Calculated properties

According to r2SCAN+rVV10 with HSE06 band edges, F on the O site (F_{O}) in tetragonal Bi2Ba4O (I4mm, no. 107) has a (0/+1) CTL below the CBM of 0.01 eV.